| compound | space group | method | ΔH_mix relative to Ga4P2AsSb (Pmm2) and Al4P2AsSb (Pmm2) [meV atom⁻¹] |
|---|---|---|---|
| orthorhombic GaAl3P2AsSb | Pmm2, #25 | SCAN | 13.94 |